Compound, Space group, System, Method, Remark, Result
NaCa2AgBr6, "R3, rhombohedral", -, r2SCAN, -, lattice parameter a 7.275 Å; c-axis lattice parameter 19.91 Å
MgAl2GeN4, "Pm, monoclinic", "neutral Mg_Ge center, 32-atom cell, from the pure elements", r2SCAN, -, ΔE_f 2.20 eV
Pb3SnS2Se2, "P4/mmm, tetragonal", "(110) face, 6.0 Å film", LDA, doubtful: it includes the strain energy of another functional's geometry, surface energy σ 0.29 J m-2
MoRh2Al, "P4/mmm, tetragonal", "(110) face, 9.9 Å film", HSE06, doubtful: it includes the strain energy of another functional's geometry, surface energy σ 2.71 J m-2